Simulation summary

[PET-MAD-S 1.6 (machine-learned potential)] W-Ag compound W3Ag2 in Fmmm, orthorhombic: volume per atom = 16 Å³/atom
[DFT-PBE] NbVW2 in C2/m: K0 = 237 GPa
[DFT-PBE] TaTi3Si4 in Pmmm: DOS near EF (about ±0.2 eV) = 0.614 states/eV per atom
[PBE+D3(BJ)] Au2WS4 (gold tungsten sulfide) in P-42m, tetragonal, uniaxial [110] strain of +3% (remark: doubtful): mean electronic dielectric constant ε∞ = 7.210, orientationally averaged refractive index in the long-wavelength limit = 2.685
[EAM (force field)] W-Mo compound WMo2 in P-3m1, trigonal, uniaxial [0001] strain of -1.2% (remark: without LO-TO splitting): highest Γ-point phonon frequency = 254 cm⁻¹
[PBE+D3(BJ)] SnNbS2Se2 in P3m1, trigonal: volume per atom = 21 Å³/atom
[WC] hcp Ru (remark: without LO-TO splitting): highest Γ-point phonon frequency = 272 cm⁻¹
[HSE06@PBE] Sr2HfSnO6 (strontium hafnium tin oxide) in P4/mmm, tetragonal, pressure: 6 GPa: calculated E_gap = 4.9 eV
[DFT-PBE] Ca-Mn-Ga compound CaMn2Ga2 in I4/mmm, tetragonal: DOS near EF (about ±0.2 eV) = 0.829 states/eV per atom, near-EF spin polarization = -52.33 %, largest local magnetic moment (spin contribution) = 2.933 μ_B
[DFT-PBE] Rh-Co-Ag compound RhCo4Ag in P-6, hexagonal, under biaxial strain of +3% in the (10-10) plane: DOS near EF (about ±0.2 eV) = 0.930 states/eV per atom, near-EF spin polarization = -70.14 %, largest local magnetic moment (spin contribution) = 1.833 μ_B, average in-plane stress (tensile positive) = 8.316 GPa
[DFT-PBE] CsCl-type MgLa, under biaxial strain of -2% in the (001) plane: DOS near EF (about ±0.2 eV) = 1.057 states/eV per atom, mean Fermi velocity ⟨vF⟩ = 3.545 10⁵ m/s, total energy per atom referenced to zero strain = 3.536 meV atom⁻¹, average in-plane stress (tensile positive) = -0.882 GPa
[DFT-PBEsol] Be2ZnCdO4 (beryllium zinc cadmium oxide) in Pm, monoclinic, uniaxial [100] strain of -0.5% (remark: doubtful): direction-averaged hole mass mh (harmonic mean) = 0.959 m₀